DFT results

[transition-state theory on rev-vdW-DF2//r²SCAN+rVV10] bare Cu(111), reaction CoCp(CO)2 → Co(CO)2* + C5H5* (CoCp(CO)2 = dicarbonyl(cyclopentadienyl)cobalt) at a full inhibitor layer of aniline (bound by aniline → C6H6N* + ½ H2; 5.4 per nm²), 1.48 nm² cell, gas at 10 Pa (remark: not checked against measurements; a surface atom is drawn up, over an unknown barrier; from a constrained structure, not a true saddle; its electronic state is in doubt; the final products' energy is unknown; with estimated vibrations): log10 of the net rate per site in s⁻¹ at 150 °C, for this reaction in the absence of competing ones = -33.1, log10 of the net rate per site in s⁻¹ at 250 °C, for this reaction in the absence of competing ones = -26.9, log10 of the net rate per site in s⁻¹ at 350 °C, for this reaction in the absence of competing ones = -22.7
[transition-state theory on r²SCAN+rVV10] bare W(110), TaCl5 adsorbed on a full inhibitor layer of aniline (bound by aniline → C6H6N* + ½ H2; 2.7 per nm²), less one molecule per cell,, 1.48 nm² cell (remark: not checked against measurements; with estimated vibrations): Arrhenius activation energy for molecular desorption (400 °C) = 3.66 eV, base-10 logarithm of the Arrhenius A factor for non-dissociative desorption in s⁻¹ at 400 °C = 17.8, lg(k_des/s⁻¹), molecular desorption, T = 250 °C = -17.4, lg(k_des/s⁻¹), molecular desorption, T = 400 °C = -9.6, lg(k_des/s⁻¹), molecular desorption, T = 550 °C = -4.6